{"compound": "acac ligand detachment from Ir(acac)3* to give Ir(acac)2* + acac* on Ir(111) with O preadsorbed at 5.0 × 10¹⁴ atoms/cm²", "system": "1.61 nm² cell, acac: acetylacetonate", "method": "harmonic transition-state theory on RPBE//rev-vdW-DF2", "remark": "any barrier to entering the layer is left out; DFT didn't follow the whole path; may be too fast, as any rise to the separated fragments isn't counted", "log10 of the reactive sticking coefficient at 300 °C, neglecting site blocking by the layer": -35.6}
{"compound": "reaction Rh(acac)(CO)2* → Rh(CH3C(O)CHC(CH2)O)(CO)2* + H* on Rh(111) precovered with 10.2 O per nm²", "system": "1.57 nm² cell, acac: acetylacetonate", "method": "harmonic transition-state theory on RPBE//rev-vdW-DF2", "remark": "may be too fast, as any rise to the separated fragments isn't counted", "log10 of the reactive sticking coefficient at 300 °C, neglecting site blocking by the layer": -24.9}
{"compound": "the reaction Ru(tmm)(CO)3* → Ru(CO)3* + tmm* on Ru(0001) precovered with 3.1 tmm per nm²", "system": "1.59 nm² cell, tmm: trimethylenemethane", "method": "harmonic transition-state theory on RPBE//rev-vdW-DF2", "remark": "only an estimate, as no saddle converged; may be too fast, as any rise to the separated fragments isn't counted", "log10 of the reactive sticking coefficient at 300 °C, neglecting site blocking by the layer": -60.8}
{"compound": "the reaction MoO2Br2* → MoO2Br* + Br* on Mo(110) precovered with 10.7 H per nm²", "system": "1.12 nm² cell", "method": "harmonic transition-state theory on r2SCAN+rVV10//rev-vdW-DF2", "remark": "the same calculation in rev-vdW-DF2 missed its lab check on clean surfaces' barriers; the layer rearranges into a higher form than its reference, and a lower one may exist; may be too fast, as any rise to the separated fragments isn't counted", "log10 of the reactive sticking coefficient at 300 °C, neglecting site blocking by the layer": 0.0}
{"compound": "dissociation of adsorbed Si2H6 into adsorbed SiH3SiH2 and H on Mo-covered, Si-terminated tetragonal MoSi2(112) (19.4 Mo nm⁻²)", "system": "slab area 1.24 × 10⁻¹⁴ cm² per cell", "method": "harmonic transition-state theory on RPBE//rev-vdW-DF2", "remark": "the surface itself rearranges; the layer rearranges into a lower form than its reference; only an estimate, as no saddle converged", "log10 of the fraction of gas-phase collisions with the surface that lead to reaction at 300 °C": 0.0}
{"compound": "the reaction AlH3(N(CH3)3)* → AlH3* + N(CH3)3* on Al-terminated θ-CuAl2(001) precovered with 2.2 acac per nm²", "system": "1.83 nm² cell, acac: acetylacetonate", "method": "harmonic transition-state theory on rev-vdW-DF2", "remark": "this method missed its lab check on clean surfaces' barriers; the layer has a lower arrangement that the search missed; the surface itself rearranges; the layer rearranges into a higher form than its reference, and a lower one may exist; only an estimate, as no saddle converged; may be too fast, as any rise to the separated fragments isn't counted", "log10 of the reactive sticking coefficient at 300 °C, neglecting site blocking by the layer": -1.2}